Relaxed structures from a DFT study of interstitial H at the threading screw (c-type) dislocation in ZnO (P63mc)

They can include metastable forms and reference structures, such as a clean host or a free molecule. Learned potentials proposed many of the starting structures, and made any amorphous part.

The defect in the perfect supercell (HO336Zn336, charge +1), relaxed in r2SCAN:
673
Lattice="17.7938 -19.6126 0 21.0291 19.6126 0 0 0 10.4225" pbc="T T T"
Zn 22.677 -14.938 0
Zn 14.54 -12.117 0
Zn 17.794 -12.122 0.006
Zn 21.048 -12.117 0
Zn 1.629 -0.962 0
Zn 37.194 -0.963 0
Zn 3.252 1.858 0.007
Zn 35.571 1.858 0.006
Zn 33.94 4.673 0
Zn 17.795 -17.873 0.129
Zn 16.064 -14.878 0.131
Zn 19.522 -14.879 0.127
O 22.654 -14.939 1.977
O 11.322 -12.14 1.975
O 14.552 -12.136 1.978
O 17.794 -12.132 1.983
O 21.036 -12.136 1.977
O 24.266 -12.14 1.974
O 9.704 -9.339 1.965
O 12.937 -9.336 1.97
O 16.174 -9.337 1.975
O 19.414 -9.337 1.975
O 22.651 -9.336 1.968
O 25.884 -9.338 1.963
O 8.087 -6.538 1.963
O 11.321 -6.536 1.964
O 14.557 -6.536 1.965
O 17.794 -6.536 1.965
O 21.031 -6.536 1.963
O 24.267 -6.535 1.961
O 27.501 -6.537 1.96
O 30.735 -6.538 1.96
O 6.47 -3.738 1.965
O 9.705 -3.735 1.963
O 12.94 -3.735 1.961
O 16.176 -3.735 1.96
O 19.412 -3.735 1.959
O 22.648 -3.734 1.959
O 25.883 -3.734 1.959
O 29.117 -3.736 1.961
O 32.352 -3.738 1.964
O 1.618 -0.942 1.978
O 4.853 -0.937 1.976
O 8.088 -0.934 1.966
O 11.323 -0.933 1.961
O 14.559 -0.933 1.958
O 17.794 -0.933 1.957
O 21.029 -0.933 1.956
O 24.265 -0.933 1.957
O 27.5 -0.933 1.96
O 30.735 -0.934 1.965
O 33.97 -0.937 1.975
O 37.205 -0.942 1.978
O 3.243 1.863 1.983
O 6.473 1.869 1.975
O 9.707 1.869 1.964
O 12.942 1.869 1.959
O 16.177 1.869 1.956
O 19.412 1.869 1.955
O 22.646 1.869 1.956
O 25.881 1.869 1.958
O 29.116 1.869 1.964
O 32.35 1.869 1.975
O 35.58 1.863 1.982
O 8.093 4.672 1.968
O 11.326 4.671 1.961
O 14.56 4.67 1.957
O 17.794 4.67 1.955
O 21.029 4.67 1.955
O 24.263 4.67 1.957
O 27.497 4.671 1.961
O 30.73 4.671 1.969
O 33.962 4.673 1.978
O 9.707 7.472 1.963
O 12.942 7.472 1.958
O 16.177 7.471 1.956
O 19.412 7.471 1.956
O 22.646 7.472 1.957
O 25.881 7.472 1.96
O 29.116 7.472 1.964
O 11.324 10.273 1.96
O 14.559 10.272 1.958
O 17.794 10.272 1.958
O 21.029 10.272 1.959
O 24.264 10.272 1.96
O 27.499 10.272 1.962
O 16.176 13.072 1.961
O 19.412 13.073 1.963
O 22.646 13.073 1.964
O 25.882 13.072 1.963
O 17.793 15.871 1.968
O 21.029 15.875 1.974
O 24.265 15.872 1.969
O 17.794 -17.744 2.084
O 16.177 -14.943 2.086
O 19.41 -14.944 2.084
Zn 14.513 -15.896 2.621
Zn 21.074 -15.896 2.619
Zn 12.93 -13.069 2.61
Zn 22.658 -13.068 2.609
Zn 16.17 -13.026 2.621
Zn 19.418 -13.027 2.619
Zn 11.317 -10.268 2.597
Zn 14.551 -10.257 2.603
Zn 21.038 -10.257 2.602
Zn 24.271 -10.267 2.595
Zn 27.504 -10.271 2.589
Zn 17.794 -10.25 2.609
Zn 9.704 -7.47 2.591
Zn 12.938 -7.463 2.593
Zn 16.175 -7.459 2.595
Zn 19.414 -7.459 2.595
Zn 22.651 -7.462 2.592
Zn 25.884 -7.468 2.589
Zn 29.117 -7.472 2.587
Zn 4.857 -4.678 2.593
Zn 8.091 -4.672 2.591
Zn 11.324 -4.666 2.59
Zn 14.559 -4.663 2.589
Zn 17.795 -4.662 2.589
Zn 21.03 -4.663 2.588
Zn 24.265 -4.665 2.587
Zn 27.498 -4.669 2.587
Zn 30.731 -4.673 2.589
Zn 3.245 -1.883 2.603
Zn 6.479 -1.875 2.596
Zn 9.711 -1.868 2.591
Zn 12.944 -1.865 2.587
Zn 16.178 -1.864 2.586
Zn 19.412 -1.864 2.585
Zn 22.646 -1.865 2.585
Zn 25.88 -1.867 2.586
Zn 29.112 -1.87 2.589
Zn 32.343 -1.876 2.595
Zn 35.578 -1.884 2.602
Zn 1.656 0.904 2.62
Zn 4.873 0.923 2.609
Zn 8.099 0.931 2.595
Zn 11.33 0.934 2.588
Zn 14.562 0.935 2.585
Zn 17.795 0.936 2.583
Zn 21.028 0.936 2.583
Zn 24.261 0.935 2.584
Zn 27.493 0.933 2.588
Zn 30.723 0.93 2.595
Zn 33.95 0.922 2.609
Zn 37.166 0.904 2.619
Zn 6.489 3.736 2.602
Zn 9.716 3.736 2.592
Zn 12.947 3.736 2.586
Zn 16.179 3.736 2.583
Zn 19.412 3.736 2.583
Zn 22.644 3.736 2.583
Zn 25.876 3.735 2.586
Zn 29.107 3.735 2.592
Zn 32.334 3.735 2.603
Zn 8.097 6.541 2.595
Zn 11.328 6.538 2.588
Zn 14.561 6.537 2.585
Zn 17.794 6.537 2.583
Zn 21.028 6.536 2.584
Zn 24.261 6.537 2.585
Zn 27.494 6.538 2.589
Zn 30.726 6.54 2.596
Zn 12.943 9.338 2.586
Zn 16.177 9.337 2.585
Zn 19.411 9.336 2.585
Zn 22.645 9.336 2.586
Zn 25.88 9.338 2.588
Zn 29.113 9.34 2.591
Zn 14.557 12.137 2.587
Zn 17.792 12.136 2.588
Zn 21.028 12.135 2.59
Zn 24.264 12.136 2.59
Zn 27.5 12.138 2.59
Zn 16.171 14.934 2.592
Zn 19.409 14.933 2.596
Zn 22.648 14.933 2.596
Zn 21.029 17.732 2.61
Zn 17.794 -15.877 2.709
O 14.517 -15.896 4.595
O 21.072 -15.896 4.594
O 12.944 -13.077 4.59
O 22.644 -13.076 4.589
O 16.172 -13.029 4.595
O 19.416 -13.029 4.594
O 11.324 -10.273 4.575
O 14.555 -10.26 4.581
O 17.794 -10.261 4.587
O 21.033 -10.259 4.58
O 24.264 -10.272 4.574
O 27.499 -10.274 4.568
O 9.707 -7.472 4.569
O 12.941 -7.465 4.571
O 16.176 -7.464 4.573
O 19.412 -7.464 4.573
O 22.648 -7.465 4.569
O 25.881 -7.471 4.567
O 29.115 -7.473 4.565
O 4.858 -4.675 4.571
O 8.091 -4.672 4.569
O 11.325 -4.668 4.568
O 14.559 -4.666 4.567
O 17.794 -4.665 4.567
O 21.029 -4.666 4.566
O 24.264 -4.667 4.565
O 27.498 -4.67 4.565
O 30.731 -4.672 4.567
O 3.245 -1.879 4.581
O 6.477 -1.872 4.574
O 9.709 -1.868 4.568
O 12.943 -1.867 4.565
O 16.177 -1.866 4.563
O 19.412 -1.865 4.563
O 22.646 -1.866 4.563
O 25.88 -1.867 4.564
O 29.113 -1.87 4.567
O 32.346 -1.872 4.573
O 35.578 -1.879 4.58
O 1.656 0.906 4.594
O 4.863 0.928 4.587
O 8.095 0.931 4.573
O 11.327 0.934 4.566
O 14.56 0.935 4.563
O 17.794 0.935 4.561
O 21.029 0.935 4.561
O 24.263 0.935 4.562
O 27.496 0.933 4.566
O 30.728 0.931 4.573
O 33.96 0.928 4.587
O 37.167 0.907 4.594
O 6.484 3.733 4.58
O 9.712 3.734 4.569
O 12.944 3.736 4.564
O 16.177 3.736 4.561
O 19.412 3.737 4.561
O 22.645 3.736 4.561
O 25.879 3.736 4.564
O 29.111 3.734 4.57
O 32.339 3.732 4.581
O 8.088 6.537 4.574
O 11.323 6.537 4.566
O 14.559 6.538 4.563
O 17.794 6.538 4.561
O 21.029 6.538 4.562
O 24.264 6.538 4.563
O 27.499 6.538 4.567
O 30.735 6.537 4.575
O 12.94 9.338 4.564
O 16.176 9.339 4.563
O 19.411 9.34 4.563
O 22.647 9.339 4.564
O 25.882 9.339 4.566
O 29.118 9.338 4.569
O 14.556 12.139 4.565
O 17.793 12.141 4.566
O 21.029 12.141 4.568
O 24.265 12.141 4.568
O 27.502 12.139 4.568
O 16.171 14.938 4.57
O 19.411 14.942 4.574
O 22.647 14.942 4.574
O 21.029 17.747 4.589
O 17.794 -15.877 4.753
Zn 17.794 -17.88 5.138
Zn 16.06 -14.876 5.139
Zn 19.529 -14.875 5.139
Zn 22.689 -14.936 5.227
Zn 11.312 -12.135 5.205
Zn 14.532 -12.107 5.228
Zn 17.794 -12.108 5.239
Zn 21.056 -12.107 5.227
Zn 24.276 -12.134 5.204
Zn 9.701 -9.337 5.199
Zn 12.93 -9.324 5.204
Zn 16.172 -9.321 5.207
Zn 19.416 -9.321 5.207
Zn 22.658 -9.323 5.203
Zn 25.887 -9.335 5.197
Zn 8.088 -6.539 5.196
Zn 11.32 -6.532 5.197
Zn 14.557 -6.528 5.199
Zn 17.795 -6.526 5.199
Zn 21.032 -6.527 5.197
Zn 24.269 -6.53 5.195
Zn 27.5 -6.537 5.193
Zn 30.733 -6.541 5.193
Zn 6.476 -3.743 5.199
Zn 9.708 -3.736 5.196
Zn 12.942 -3.732 5.194
Zn 16.177 -3.729 5.193
Zn 19.413 -3.729 5.193
Zn 22.648 -3.73 5.192
Zn 25.882 -3.733 5.192
Zn 29.113 -3.738 5.194
Zn 32.346 -3.744 5.198
Zn 1.633 -0.974 5.228
Zn 37.189 -0.974 5.227
Zn 4.866 -0.947 5.207
Zn 8.097 -0.938 5.2
Zn 11.328 -0.933 5.194
Zn 14.561 -0.931 5.191
Zn 17.795 -0.93 5.19
Zn 21.029 -0.93 5.19
Zn 24.262 -0.932 5.191
Zn 27.495 -0.934 5.193
Zn 30.726 -0.939 5.199
Zn 33.957 -0.947 5.207
Zn 3.264 1.852 5.239
Zn 6.488 1.864 5.207
Zn 9.716 1.867 5.198
Zn 12.947 1.869 5.192
Zn 16.179 1.87 5.189
Zn 19.412 1.87 5.189
Zn 22.645 1.869 5.189
Zn 25.877 1.868 5.192
Zn 29.107 1.866 5.198
Zn 32.334 1.862 5.207
Zn 35.559 1.851 5.239
Zn 8.108 4.672 5.203
Zn 11.333 4.671 5.194
Zn 14.563 4.67 5.19
Zn 17.795 4.67 5.189
Zn 21.028 4.67 5.189
Zn 24.26 4.67 5.191
Zn 27.49 4.67 5.195
Zn 30.715 4.671 5.203
Zn 33.927 4.675 5.228
Zn 9.712 7.474 5.197
Zn 12.944 7.471 5.192
Zn 16.177 7.471 5.19
Zn 19.411 7.47 5.189
Zn 22.645 7.47 5.19
Zn 25.878 7.471 5.193
Zn 29.111 7.473 5.198
Zn 11.325 10.273 5.193
Zn 14.559 10.27 5.192
Zn 17.793 10.269 5.192
Zn 21.028 10.269 5.192
Zn 24.263 10.27 5.193
Zn 27.498 10.271 5.195
Zn 16.173 13.066 5.195
Zn 19.41 13.067 5.197
Zn 22.647 13.067 5.197
Zn 25.884 13.067 5.197
Zn 17.786 15.858 5.203
Zn 21.029 15.863 5.204
Zn 24.271 15.859 5.204
Zn 17.796 -15.877 7.014
O 17.794 -17.78 7.166
O 16.147 -14.926 7.167
O 19.443 -14.925 7.166
O 22.647 -14.943 7.203
O 11.322 -12.141 7.183
O 14.559 -12.14 7.204
O 17.794 -12.147 7.215
O 21.029 -12.14 7.203
O 24.265 -12.14 7.182
O 9.705 -9.339 7.177
O 12.938 -9.338 7.182
O 16.176 -9.339 7.186
O 19.412 -9.339 7.185
O 22.649 -9.337 7.181
O 25.883 -9.339 7.175
O 8.087 -6.538 7.174
O 11.322 -6.536 7.175
O 14.558 -6.537 7.177
O 17.794 -6.537 7.177
O 21.03 -6.537 7.175
O 24.266 -6.536 7.173
O 27.501 -6.537 7.171
O 30.735 -6.538 7.171
O 6.47 -3.737 7.177
O 9.705 -3.735 7.174
O 12.94 -3.735 7.172
O 16.176 -3.735 7.171
O 19.412 -3.735 7.171
O 22.648 -3.735 7.17
O 25.883 -3.735 7.17
O 29.118 -3.736 7.172
O 32.353 -3.737 7.176
O 1.618 -0.934 7.204
O 4.853 -0.934 7.186
O 8.088 -0.934 7.178
O 11.323 -0.933 7.172
O 14.559 -0.933 7.17
O 17.794 -0.933 7.168
O 21.029 -0.933 7.168
O 24.265 -0.933 7.169
O 27.5 -0.933 7.171
O 30.735 -0.934 7.177
O 33.97 -0.934 7.185
O 37.205 -0.934 7.203
O 3.23 1.871 7.214
O 6.47 1.868 7.185
O 9.706 1.869 7.176
O 12.942 1.869 7.17
O 16.177 1.869 7.167
O 19.412 1.869 7.166
O 22.647 1.869 7.167
O 25.882 1.869 7.17
O 29.117 1.869 7.176
O 32.352 1.868 7.185
O 35.593 1.871 7.215
O 8.091 4.671 7.181
O 11.325 4.671 7.172
O 14.56 4.67 7.168
O 17.794 4.67 7.167
O 21.029 4.67 7.167
O 24.263 4.67 7.168
O 27.498 4.671 7.173
O 30.732 4.671 7.181
O 33.97 4.669 7.204
O 9.707 7.472 7.175
O 12.942 7.471 7.17
O 16.177 7.472 7.168
O 19.412 7.472 7.167
O 22.646 7.472 7.168
O 25.881 7.472 7.171
O 29.116 7.472 7.176
O 11.324 10.273 7.171
O 14.559 10.272 7.17
O 17.794 10.273 7.17
O 21.029 10.273 7.17
O 24.264 10.273 7.171
O 27.499 10.272 7.173
O 16.176 13.073 7.173
O 19.412 13.074 7.175
O 22.646 13.074 7.175
O 25.882 13.073 7.175
O 17.794 15.874 7.181
O 21.029 15.875 7.182
O 24.264 15.874 7.182
Zn 14.543 -15.879 7.839
Zn 21.045 -15.879 7.839
Zn 12.929 -13.068 7.821
Zn 16.171 -13.061 7.839
Zn 19.418 -13.06 7.839
Zn 22.659 -13.068 7.819
Zn 11.318 -10.269 7.809
Zn 14.554 -10.258 7.815
Zn 17.794 -10.256 7.818
Zn 21.035 -10.257 7.814
Zn 24.271 -10.268 7.807
Zn 27.504 -10.271 7.801
Zn 9.704 -7.47 7.803
Zn 12.938 -7.464 7.805
Zn 16.176 -7.461 7.807
Zn 19.413 -7.461 7.806
Zn 22.651 -7.463 7.803
Zn 25.884 -7.468 7.8
Zn 29.118 -7.472 7.798
Zn 4.857 -4.677 7.805
Zn 8.091 -4.672 7.802
Zn 11.324 -4.667 7.801
Zn 14.559 -4.664 7.801
Zn 17.795 -4.663 7.8
Zn 21.03 -4.663 7.799
Zn 24.265 -4.665 7.798
Zn 27.498 -4.669 7.798
Zn 30.732 -4.673 7.8
Zn 3.246 -1.881 7.815
Zn 6.478 -1.873 7.807
Zn 9.71 -1.868 7.802
Zn 12.944 -1.866 7.799
Zn 16.178 -1.864 7.797
Zn 19.412 -1.864 7.796
Zn 22.646 -1.865 7.796
Zn 25.88 -1.867 7.797
Zn 29.112 -1.87 7.801
Zn 32.345 -1.874 7.806
Zn 35.577 -1.881 7.814
Zn 1.627 0.921 7.839
Zn 4.867 0.926 7.818
Zn 8.097 0.931 7.807
Zn 11.329 0.934 7.8
Zn 14.562 0.935 7.796
Zn 17.795 0.936 7.795
Zn 21.029 0.936 7.794
Zn 24.262 0.935 7.796
Zn 27.494 0.933 7.799
Zn 30.725 0.93 7.806
Zn 33.955 0.925 7.818
Zn 37.196 0.921 7.839
Zn 6.487 3.733 7.814
Zn 9.715 3.736 7.803
Zn 12.946 3.736 7.798
Zn 16.179 3.736 7.795
Zn 19.412 3.736 7.794
Zn 22.645 3.736 7.795
Zn 25.877 3.736 7.798
Zn 29.108 3.735 7.804
Zn 32.336 3.732 7.814
Zn 8.096 6.541 7.807
Zn 11.328 6.538 7.8
Zn 14.561 6.537 7.796
Zn 17.794 6.537 7.795
Zn 21.028 6.537 7.795
Zn 24.262 6.537 7.797
Zn 27.495 6.538 7.801
Zn 30.727 6.54 7.808
Zn 12.943 9.338 7.798
Zn 16.177 9.337 7.797
Zn 19.411 9.336 7.797
Zn 22.645 9.337 7.798
Zn 25.88 9.338 7.799
Zn 29.113 9.34 7.803
Zn 14.557 12.137 7.799
Zn 17.793 12.136 7.8
Zn 21.028 12.136 7.801
Zn 24.264 12.136 7.801
Zn 27.5 12.138 7.802
Zn 16.171 14.935 7.804
Zn 19.41 14.934 7.807
Zn 22.647 14.934 7.808
Zn 21.029 17.73 7.82
H 17.785 -15.875 9.106
O 14.564 -15.872 9.82
O 21.023 -15.873 9.82
O 12.942 -13.076 9.799
O 16.175 -13.082 9.82
O 19.412 -13.082 9.82
O 22.646 -13.075 9.797
O 11.325 -10.274 9.787
O 14.56 -10.265 9.792
O 17.794 -10.271 9.795
O 21.027 -10.265 9.792
O 24.263 -10.274 9.785
O 27.498 -10.274 9.779
O 9.707 -7.472 9.781
O 12.942 -7.468 9.783
O 16.177 -7.468 9.785
O 19.411 -7.468 9.784
O 22.646 -7.468 9.781
O 25.881 -7.472 9.778
O 29.116 -7.472 9.777
O 4.856 -4.672 9.783
O 8.091 -4.671 9.78
O 11.325 -4.668 9.779
O 14.56 -4.667 9.778
O 17.794 -4.666 9.778
O 21.029 -4.667 9.777
O 24.264 -4.668 9.776
O 27.498 -4.67 9.776
O 30.732 -4.671 9.778
O 3.243 -1.871 9.792
O 6.474 -1.869 9.785
O 9.708 -1.868 9.78
O 12.943 -1.867 9.776
O 16.177 -1.866 9.775
O 19.412 -1.866 9.774
O 22.646 -1.867 9.774
O 25.881 -1.867 9.775
O 29.114 -1.869 9.778
O 32.349 -1.869 9.784
O 35.58 -1.871 9.792
O 1.612 0.936 9.819
O 4.855 0.933 9.795
O 8.091 0.932 9.785
O 11.325 0.934 9.778
O 14.56 0.935 9.774
O 17.794 0.935 9.772
O 21.029 0.935 9.772
O 24.263 0.935 9.774
O 27.498 0.933 9.777
O 30.732 0.932 9.784
O 33.968 0.933 9.795
O 37.212 0.937 9.82
O 6.477 3.731 9.792
O 9.709 3.735 9.781
O 12.943 3.736 9.775
O 16.177 3.736 9.773
O 19.412 3.737 9.772
O 22.646 3.736 9.773
O 25.88 3.736 9.776
O 29.114 3.734 9.781
O 32.346 3.731 9.792
O 8.087 6.537 9.785
O 11.323 6.537 9.778
O 14.559 6.538 9.774
O 17.794 6.538 9.773
O 21.029 6.538 9.773
O 24.264 6.538 9.775
O 27.5 6.537 9.779
O 30.736 6.537 9.786
O 12.94 9.339 9.776
O 16.176 9.339 9.774
O 19.411 9.34 9.775
O 22.647 9.34 9.776
O 25.883 9.339 9.777
O 29.119 9.338 9.781
O 14.557 12.14 9.777
O 17.793 12.141 9.778
O 21.029 12.142 9.779
O 24.265 12.141 9.779
O 27.502 12.14 9.779
O 16.173 14.941 9.781
O 19.411 14.944 9.785
O 22.647 14.944 9.786
O 21.029 17.745 9.798
O 17.792 -15.877 10.071
Zn 11.314 -12.136 10.419
Zn 24.274 -12.135 10.418
Zn 9.702 -9.337 10.41
Zn 12.934 -9.328 10.415
Zn 16.176 -9.325 10.42
Zn 19.413 -9.324 10.42
Zn 22.655 -9.328 10.413
Zn 25.886 -9.336 10.408
Zn 8.089 -6.539 10.407
Zn 11.322 -6.533 10.408
Zn 14.558 -6.53 10.409
Zn 17.794 -6.527 10.41
Zn 21.031 -6.529 10.408
Zn 24.267 -6.532 10.406
Zn 27.5 -6.537 10.404
Zn 30.733 -6.54 10.404
Zn 6.475 -3.741 10.41
Zn 9.708 -3.736 10.407
Zn 12.942 -3.732 10.405
Zn 16.177 -3.73 10.405
Zn 19.413 -3.73 10.404
Zn 22.647 -3.731 10.403
Zn 25.881 -3.734 10.403
Zn 29.114 -3.738 10.405
Zn 32.347 -3.742 10.408
Zn 4.864 -0.942 10.421
Zn 8.096 -0.937 10.411
Zn 11.328 -0.933 10.406
Zn 14.561 -0.931 10.403
Zn 17.795 -0.93 10.401
Zn 21.029 -0.931 10.401
Zn 24.263 -0.932 10.402
Zn 27.495 -0.934 10.405
Zn 30.726 -0.939 10.41
Zn 33.958 -0.942 10.42
Zn 6.484 1.862 10.42
Zn 9.714 1.867 10.408
Zn 12.946 1.869 10.403
Zn 16.178 1.87 10.401
Zn 19.412 1.87 10.4
Zn 22.645 1.869 10.4
Zn 25.878 1.868 10.403
Zn 29.109 1.866 10.408
Zn 32.339 1.862 10.42
Zn 8.102 4.671 10.413
Zn 11.331 4.671 10.405
Zn 14.562 4.67 10.401
Zn 17.795 4.67 10.4
Zn 21.028 4.67 10.4
Zn 24.261 4.67 10.402
Zn 27.492 4.67 10.406
Zn 30.721 4.67 10.414
Zn 9.711 7.473 10.408
Zn 12.944 7.471 10.403
Zn 16.177 7.471 10.401
Zn 19.411 7.47 10.401
Zn 22.645 7.47 10.402
Zn 25.879 7.471 10.404
Zn 29.112 7.472 10.409
Zn 11.325 10.273 10.404
Zn 14.559 10.271 10.403
Zn 17.793 10.27 10.403
Zn 21.028 10.27 10.404
Zn 24.263 10.27 10.405
Zn 27.498 10.271 10.406
Zn 16.174 13.068 10.406
Zn 19.41 13.069 10.408
Zn 22.647 13.069 10.408
Zn 25.884 13.069 10.408
Zn 17.788 15.864 10.413
Zn 21.029 15.865 10.419
Zn 24.27 15.864 10.414
